{"formula": "GaP₀.₁₂₅As₀.₈₇₅/Ga₀.₁₈₇₅In₀.₈₁₂₅P on a (001) GaAs substrate", "xc": "HSE06+SOC", "conduction-band offset (second layer minus the first layer) [eV]": -0.148, "valence-band offset (first layer minus the second layer) [eV]": 0.311, "calculated bandgap of the first layer [eV]": 1.40, "calculated bandgap of the second layer [eV]": 1.56}
{"formula": "Si(110)/ReSi interface", "xc": "DFT-r2SCAN", "specific interfacial energy [J/m²]": 1.27}